Simulation summary

Task: estimate the DFT (r2SCAN) result for potassium indium fluoride (KInF4) (space group Cmc21).
Answer: maximum e33 over all orientations 0.57 C m⁻²

Q: What does DFT-PBEsol give for Li3BiBrCl5 (space group P1)?
A: The maximum e33 over all orientations is 0.22 C m⁻², the max. longitudinal piezoelectric d coefficient is 9.5 pC/N, the maximum piezoelectric voltage constant g33 over all directions is 94.8 mV m/N, the orientation-optimized shear piezoelectric coefficient is 17.0 pC/N, the dh is 4.3 pC/N and the largest squared coupling factor for thickness-extensional (TE) vibration of a plate is 1.5 %.